DFT results

* Y5La11O24 (110) (C2, #5), LaO2 termination above La3O4, from the bulk band edges: HSE06 electron affinity 0.19 eV
* Ti7VN8 (Fm-3m), N migration by the vacancy mechanism, path: the easiest: r2SCAN on a learned potential's paths activation energy for migration 3.38 eV
* Ge, Ga_Ge center: r2SCAN with HSE06 band edges acceptor ionization energy (0/-1) 0.01 eV, (0/-1) level's depth below the conduction band minimum 0.75 eV [experimental value: Ge (Fd-3m): defect level above the valence band 0.01 eV (for Ga, acceptor, approximate value), defect level above the valence band 10.8 meV (for Ga, acceptor, ground state)]
* PrLiO2 (001) (P2_1/c, #14), O termination above LiPrO, from the bulk band edges: HSE06 (remark: 4f levels left out) VBM depth below vacuum 6.05 eV
* Cr2Hf (111) (Fd-3m, #227), Hf termination above Cr and, on the other side, 3 Cr termination above Hf: r2SCAN average surface energy of the two slab faces 2.27 J/m2, average tensile surface stress (τ11 + τ22)/2 0.1 N/m
* NiTeSe2 (P21): r2SCAN+rVV10 calculated smallest direct gap including spin–orbit coupling (SOC) 0.57 eV
* bixbyite Y2O3, Ni hopping between interstitial positions, +2 charge state, unpaired electrons: 2: RPA+ on HSE06's orbitals (remark: this method missed its lab check) barrier to long-range migration in 3D 1.24 eV
* CaAl4O7 (C2/c), interstitial H: HSE06 (+1/-1) level relative to the valence band maximum 4.04 eV, (+1/-1) level's depth below the conduction band minimum 1.79 eV
* SnSr (001) (Cmcm, #63), a half-occupied layer of SnSr termination above SnSr: r2SCAN mean in-plane tensile surface stress 0.9 N/m
* Ga9Mn2Sc3 (Immm, #71), V_Sc× center, Wyckoff 4i, x = 0, y = 0, z = 0.3, scandium-rich growth: r2SCAN formation energy 2.32 eV
* CaZn3O4 (Cm): r2SCAN with HSE06 band edges p-type doping limit above the VBM 0.88 eV, n-type doping limit below the CBM -1.22 eV
* α-PbO2-type TiO2, N_O center: r2SCAN with HSE06 band edges (remark: further charges may be stable) (+3/+1) level relative to the valence band maximum 1.70 eV, (+3/+1) level's depth below the conduction band minimum 2.50 eV, (+1/-1) level relative to the valence band maximum 1.80 eV, (+1/-1) level's depth below the conduction band minimum 2.39 eV
* AlB2-type YbB2 (10-10), a half-occupied layer of Yb termination above B: r2SCAN work function φ 2.76 eV
* SrSnO3 (Imma), N on O's site, site 8g at 0.25 0.04 0.25: HSE06 (remark: The perfect crystal gains by a distortion that a defect or a carrier set off in another calculation, so it is probably unstable at 0 K, and these numbers are for the undistorted form) E_ZPL (hole capture, initial charge -1) 2.24 eV, structural relaxation energy after a defect of charge -1 captures a hole 1.10 eV, average vibrational quantum for hole capture by a center of charge -1 50 meV, lower bound on the electron–phonon coupling strength (Huang–Rhys S) for hole capture at defect charge -1 22.0, crossing-point barrier for nonradiative multiphonon hole capture by the center in charge state -1 0.30 eV, free-to-bound emission peak (radiative hole capture, initial q = -1) 1.14 eV
* GaSc2Ge (100) (Amm2, #38), ScGe termination above ScGa: r2SCAN work function φ 3.84 eV
* Mo2SeS3 (P3m1), S vacancy, site 1b at 1/3 2/3 0.88, in the growth that favours it most: r2SCAN+rVV10 with HSE06 band edges midgap formation energy 1.80 eV